{"compound": "Zr4Ni2H9", "space_group": "P-1", "system": "neutral H vacancy, site 2i at 0.37 0.62 0.38, H-rich", "method": "r2SCAN", "unrelaxed formation energy [eV]": 0.61, "change of net moment [μB]": 0.0}